Computed values

At the hybrid DFT (HSE06) level, a neutral magnesium vacancy (9-fold site) in Mg₈Pd₂Sn₃ (space group Cmmm, No. 65) (26-atom supercell, elemental reference states) (remark: doubtful: it includes the strain energy of another functional's geometry) shows a formation energy of 0.74 eV.
According to optB88-vdW, Al₉CaY₂ (space group R3̄m, No. 166) has a density of states within about 0.4 eV of the Fermi level of 0.462 states/eV per atom.
At the TM level, As substituting for Sb (site 1 of 2) in Sc8SnSb5 (space group I-4) (1 in 10) (remark: doubtful: it includes the strain energy of another functional's geometry) shows a substitution energy of -0.53 eV.
According to BEEF-vdW, a (010)-oriented surface of ordered Cd₀.₅Zn₀.₅S (space group Cm, No. 8) (9.8 Å thick) has an electron affinity of 4.31 eV.
At the HSE12s level, a (110) thin film of Al₅Cu₂Ni₂Ru (thickness ≈ 8 Å, indices referred to the ordered cell, Pt substituted for the outermost Al) shows a work function of 4.87 eV.
At the DFT (r2SCAN) level, F substituting for O in Fe2O3 (space group R-3c) (16.7% F) (remark: doubtful) shows a density of states within about 0.4 eV of the Fermi level of 0.322 states/eV per atom, a spin polarisation near the Fermi level of -98.77 % and a largest spin moment on one atom of 3.943 μB.
At the WC level, a (110)-oriented surface of Al₄Co₃Mn (space group P4/mmm, No. 123) (10.0 Å thick) shows a work function of 4.68 eV.
According to rev-vdW-DF2, neutral interstitial yttrium in BrHIY (space group R3m, No. 160) (28-atom simulation cell) has a net spin moment of the cell of 1 μB and a largest spin moment on one atom of 0.329 μB.